| Compound | Case | Theory | Result |
|---|---|---|---|
| first transition state in the aqueous cleavage of the Si-C bond of Si(OH)F2-CH3 (a cluster model of a low-k organosilicate) by F⁻ | 3 further explicit waters, etchant at 1 mol/L, associative path; at this point: Si-F forms | B3LYP-D4/C-PCM | Si-C distance (bond to the leaving group) 1.846 Å; magnitude of the imaginary frequency 158 cm-1; Si-F distance (forming bond) 2.291 Å; angle between the forming bond and the bond to the leaving group 83 degrees |
| transition state of the gas-phase ligand exchange Pt(CH3)2(cod) + SiH2Cl2 → Pt(CH3)(cod)Cl + SiH2ClCH3 | singlet path; cod: 1,5-cyclooctadiene | ωB97X-D3(BJ) | Si-C distance (forming bond) 1.95 Å; Si-C Mayer bond order (forming bond) 0.92 |
| gaseous SiMeBr2 | name: dibromo(methyl)silicon | ωB97X-D3(BJ) | Si-C distance 1.866 Å; Si-Br distance (center to ligand) 2.216 Å; Br-Si-Br angle 109 degrees; Br-Si-C angle 109 degrees |
| third transition state in the aqueous cleavage of the Si-C bond of SiF3-CH3 (a cluster model of a low-k organosilicate) by F⁻ with NH4⁺ | 3 further explicit waters, etchant at 1 mol/L, its parts already together, associative path; at this point: Si-C breaks and H transfer | B3LYP-D4/C-PCM | Si-C distance (bond to the leaving group) 2.148 Å; magnitude of the imaginary frequency 1507 cm-1 |